Calculated properties

We ran ωB97M-V//ωB97X-D3(BJ) on the bimolecular gas-phase exchange MoO₂Cl₂ + AlH(CH₃)₂ → MoH(O)₂Cl + Al(CH₃)₂Cl (remark: not checked against measurements; the saddle lies below the separated products) and found that its activation enthalpy ΔH‡ at 298 K for the singlet pathway from isolated reactants is -92.3 kJ/mol.
When the formation of CH₃Si(CH₃)₂SiH₃ from SiH(CH₃)₃ and SiH₂ via gas-phase insertion is calculated with PW6B95-D3(BJ)//ωB97X-D3(BJ) (remark: the same calculation in ωB97M-V missed its lab check on activation energies; a lower saddle may exist), the activation enthalpy ΔH‡ at 298 K for the singlet pathway from isolated reactants is -76.0 kJ/mol.